adsorbate-free Rh(111), surface Rh atom (bonded to 9 Rh, and to 2 C of the adsorbate; level with the adsorbate-free surface's top heavy atom; one of 3 alike) beside the adsorbed product of the step C5H5* → C5H4* + H* (earlier: Cp is adsorbed alone), areal coverage of 1.01 per square nanometer / r2SCAN ΔSCF on r2SCAN+rVV10 geometries (remark: its lab check passed, but had no case like this; the product may have lower forms) / Rh 3d5/2 binding energy (referenced to the Fermi level, calibrated to one measured line): 307.20 eV / ΔBE(Rh 3d5/2) vs. the substrate peak: -0.02 eV / initial-state part of BE(Rh 3d5/2) − BE(substrate Rh 3d5/2): -0.25 eV / final-state component of the Rh 3d5/2 CLS (referenced to the substrate line): 0.23 eV